Calculated properties

When Nb<sub>6</sub>CuP<sub>2</sub> (space group P-62m, #189) is calculated with PET-MAD-S 1.6 (machine-learned potential), the heat of formation is -0.53 eV/atom.
We ran r2SCAN+rVV10 on GeSi<sub>2</sub>C<sub>3</sub> (space group P3m1, #156) and found that its heat of formation is 0.57 eV/atom.